Simulation summary

Formula & Case & Theory & Remark & Result \\
\hline
am-InGaZnO$_4$ & O atom (bonded to 2 In and 1 Zn; 3.22 Å from the defect) at an O vacancy holding one H (charge +1; as H on metal; the missing O was bonded to 2 In, 1 Ga and 1 Zn; nearest metals Ga at 1.7 Å, In at 2.4 Å, Zn at 2.6 Å, In at 2.8 Å and Zn at 3.2 Å) & r2SCAN & not checked against measurements; a learned potential made the glass; without the cell's charged background, about 0.2 eV higher per unit of positive charge; with the core hole its sign may differ & initial-state ΔBE(O 1s) vs. the O mean in the defect-free film -0.19 eV; initial-state oxygen 1s core-electron binding energy minus that of the same atom without the defect 0.10 eV \\
gaseous Sr(OH)2 & name: dihydroxostrontium & ωB97M-V//ωB97X-D3(BJ) & - & Sr 5s character of the excess-electron orbital in the relaxed anion 59 %; contribution from outside the free atoms' occupied shells to the extra electron's orbital in the optimised anion 39 %; root-mean-square radius of the excess electron's orbital at the optimized anion geometry 3.7 angstrom \\
gas-phase dissociative ionization e⁻ + SnH2(OMe2) → SnH(OMe2)⁺ + H + 2 e⁻ & - & B2GP-PLYP-D3(BJ)//ωB97X-D3(BJ) & not checked against measurements & thermochemical reaction threshold ΔE(0 K) 8.55 eV \\
W in place of one Co atom 3.8 Å below the Co/Si-terminated CoSi2(110) surface & - & BEEF-vdW on rescaled rev-vdW-DF2 geometries & the same calculation in rev-vdW-DF2 missed its lab check on pure metals; metastable, as the impurity lies lower away from the site & W-for-Co substitutional energy E$_{subst}$ (reference states: pure solid W, pure ferromagnetic solid Co) 2.44 eV \\
monoclinic hafnium oxide & point defect As$_{\mathrm{Hf}}$, charge state -1 & r2SCAN & - & separation between the arsenic atom and each of its 2 nearest oxygen atoms 1.84 angstrom; As–O bond-stretching force constant (2 nearest O neighbours) 9.9 eV/Å²; 3rd shortest As–O interatomic distance 1.88 angstrom; As–O bond-stretching force constant k (3rd closest O atom) 8.3 eV/Å²; As–O distance (4th nearest O atom) 2.55 angstrom; bond-stretching force constant k between As and its 4th closest O atom -0.8 eV/Å² \\
a Si dangling bond (backed by three Si) near the interface of SiO2 on Si(001) under 1.5% biaxial tension & 0.9 Å into the Si from interface 2 & HISS & one site in one model; one charge is only metastable; the same calculation in HSE06 failed its lab check & +1/0 trap level above the silicon valence band edge -0.10 eV; 0/-1 trap level above the silicon valence band edge 1.20 eV \\
diamond cubic silicon & C$_{\mathrm{i}}$–Te$_{\mathrm{Si}}$, charge +2, atom: C with 4 Si at 1.80 to 1.95 Å, part of the defect & PBEsol ΔSCF on r2SCAN geometries & such values missed their lab check; one k-point can split like atoms by about 0.3 eV & C 1s core-level binding energy shift relative to substitutional C on the Si site in charge state 0 -0.44 eV \\
α-alumina & point defect Ru$_{\mathrm{Al}}$, most stable geometry for each charge state & r2SCAN & not checked against measurements & (+/0) defect level above the top of the valence band 2.16 eV; pressure coefficient of ε(+1/0) − E$_V$ 1 meV/GPa; shift per unit pressure of the (+1/0) trap depth measured from the conduction band edge, E$_C$ − E$_T$ 48 meV/GPa \\
gas-phase ion-pair formation e⁻ + RhCp(CO)(PMe3) → RhCp(PMe3)⁻ + CO⁺ + e⁻ & - & B2GP-PLYP-D3(BJ)//ωB97X-D3(BJ) & not checked against measurements & thermochemical reaction threshold ΔE(0 K) 16.03 eV \\
am-Ga$_2$O$_3$ & O atom (bonded to 3 Ga at 1.87 to 1.95 Å) (the 3rd highest in coupling of 3 such), defect-free, melt-quenched sample 1 & HSE06 on r2SCAN geometries & such values missed their lab check; a learned potential made the glass & ¹⁷O C_Q 5.55 MHz \\
gas-phase ion-pair formation e⁻ + Si(tBu)F3 → Si(tBu)F2⁺ + F⁻ + e⁻ & - & B2GP-PLYP-D3(BJ)//ωB97X-D3(BJ) & not checked against measurements & thermochemical reaction threshold ΔE(0 K) 10.86 eV \\
a-In–Ga–Zn–O with cation ratio In:Ga:Zn = 3:2:1 & O atom (bonded to 4 In; 3.26 Å from the defect) at an O vacancy (charge 0; the missing O was bonded to 2 In, 1 Ga and 1 Zn; nearest metals Zn at 1.7 Å, Ga at 1.7 Å, In at 2.6 Å, In at 3.0 Å and In at 3.7 Å) & r2SCAN & such values missed their lab check; a learned potential made the glass & ¹⁷O C_Q 2.29 MHz; electric field gradient asymmetry parameter 0.79 \\